First-principles data

With ωB97X-D3(BJ), we obtain for the pre-reaction adduct of Hf(N(CH3)2)4 and CH3OH on the gas-phase protolysis path yielding Hf(N(CH3)2)3(CH3O) + HN(CH3)2 (spin singlet) a distance between the Hf and N atoms whose bond is broken in the reaction of 2.08 angstrom, a Hf–N Mayer BO (bond cleaved in the reaction) of 0.96, a distance between the H and O atoms whose bond is broken in the reaction of 0.97 angstrom, a H–O Mayer BO (bond cleaved in the reaction) of 0.93, a d(Hf–O) for the bond formed by the reaction of 2.44 angstrom and a MBO of the Hf–O bond that forms in the reaction of 0.25.